| Formula | System | Functional | Remark | Mean adsorption energy per N atom (N taken from gaseous NH3 minus 3/2 H2, negative if exothermic) [eV] |
|---|---|---|---|---|
| layer of N adatoms on Si-terminated NiSi₂(111) | 5.9 × 10¹⁴ N atoms/cm² | BEEF-vdW on rescaled rev-vdW-DF2 geometries | the same calculation in rev-vdW-DF2 missed its lab check on pure metals; the layer reconstructs the surface, and other reconstructions may be lower | 1.03 |
| adsorbed atomic N layer on the Cu(100) face | 10.2 × 10¹⁴ N atoms/cm² | BEEF-vdW on rescaled rev-vdW-DF2 geometries | the same calculation in rev-vdW-DF2 missed its lab check on pure metals; metastable, as a structure with two adatoms bonded lies lower | 2.16 |
| layer of N adatoms on Al/Ni-terminated NiAl(110) | 5.7 × 10¹⁴ N atoms/cm² | r²SCAN+rVV10 on rescaled rev-vdW-DF2 geometries | the same calculation in rev-vdW-DF2 missed its lab check on pure metals | 0.78 |